Simulation summary

At the LDA level, GaRuMg(100) (No. 38) (6.3 Å film) shows a density of states within about 0.2 eV of the Fermi level of 0.859 states/eV per atom. According to PET-OMat-S (machine-learned potential), the neutral Ti_Cr defect in CrTiN (No. 129) (24-atom cell, from the pure elements) has a formation energy of -0.13 eV. At the r²SCAN level, potassium hexabromoiridate (No. 12) shows a lattice constant a of 12.32 Å, a lattice constant b of 7.384 Å, a lattice constant c of 7.557 Å, a density of 4.539 g/cm³, a mean distance to the nearest neighbour of 2.681 Å and a β of the conventional cell of 127.1 °. At the r²SCAN level, the Si_P defect in H2MnP2O7 (No. 15) (1 in 8) shows a net spin moment of the cell of 19 μB and a largest spin moment on one atom of 4.311 μB. According to SevenNet-l3i5 (machine-learned potential), Al5Rh4Ir (No. 123) has a shear modulus (Hill average) of 45.43 GPa, a Young's modulus (Hill average) of 126.9 GPa, an elastic constant C11 of 224.6 GPa, an elastic constant C12 of 197.1 GPa, an elastic constant C13 of 190.1 GPa and an elastic constant C33 of 235.3 GPa. According to LDA, the neutral V_Bi defect in demicheleite-(I) (bismuth sulfide iodide) (24-atom cell) has a net spin moment of the cell of 0.999 μB and a largest spin moment on one atom of 0.335 μB. According to PBEsol, CaYSe2 (P4/mmm) has a bulk modulus of 70 GPa. At the r²SCAN level, the C_N defect (site 2 of 2) in In3NP2 (No. 8) (1 in 6) shows a lattice constant a of 17.19 Å, a lattice constant b of 3.916 Å, a lattice constant c of 8.019 Å, a mean distance from the doped site to its 4 nearest neighbours of 2.216 Å and a change in volume per atom of 0.223 %. According to SOGGA, the P_C defect in Mo4TaCN4 (No. 156) (1 in 4) (remark: doubtful: it includes the strain energy of another functional's geometry) has a substitution energy of 0.93 eV. At the HSE06 level, Ga2Co3Ge2(100) (No. 71) (3.9 Å film) shows a calculated band gap of 0.00 eV. According to HSE12s, the Se_As defect in a sheet of AsP3 (1 in 12) (remark: doubtful) has an ionization potential of 5.86 eV. At the vdW-DF-C09 level, RhTa2Zr2(110) (No. 139) (4.7 Å film) (remark: doubtful: it includes the strain energy of another functional's geometry) shows a surface energy of 2.44 J/m². According to PBEsol, Co substituting for Rh in TiIr6Rh (Fm-3m) (1 in 4) (remark: doubtful) has a substitution energy of 0.33 eV. According to PBEsol, the (110) surface of Ga7Al3 (C2/m) (15.3 Å film) has a surface energy of 0.75 J/m². At the optPBE-vdW level, a (001)-cut slab of ZnSr (about 12 Å thick) shows a density of states within about 0.2 eV of the Fermi level of 0.936 states/eV per atom. According to r2SCAN+SOC, RhLaPF (No. 129) (remark: doubtful: it includes the strain energy of another functional's geometry) has a formation energy of -2.36 eV per atom. At the MACE-MPA-0 (machine-learned potential) level, Ni4Rh2WNb (No. 65) shows an energy of mixing from WRhNi2 and NbRhNi2 in the P4/mmm structure of -16.24 meV/atom. According to HSE12, Zn2MgSSe2(100) (No. 44) (9.9 Å film) has a calculated band gap of 3.52 eV. According to r²SCAN, AgLiK2Rb2As2 (No. 2) has a formation energy of -0.54 eV per atom. According to PBEsol, the neutral v_W defect (next to 1 Ge and 9 Si) in W4VGe2Si8 (No. 42) (45-atom cell) has a density of states within about 0.4 eV of the Fermi level of 0.260 states/eV per atom. According to r²SCAN, the neutral V_Co defect in PtCoSi (No. 216) (24-atom cell) has a density of states within about 0.4 eV of the Fermi level of 0.533 states/eV per atom. According to PBEsol, the neutral V_N defect in Ti4N (No. 221) (35-atom cell, N-rich) has a formation energy of 4.49 eV. At the MS2 level, ordered IrBiTe0.25S0.75 (No. 146) (remark: doubtful: it includes the strain energy of another functional's geometry) shows a formation energy of -0.19 eV per atom. At the LDA level, the Pb_Ga defect in GaCr6Ge (No. 200) (1 in 4) (remark: doubtful: it includes the strain energy of another functional's geometry) shows a substitution energy of 2.96 eV.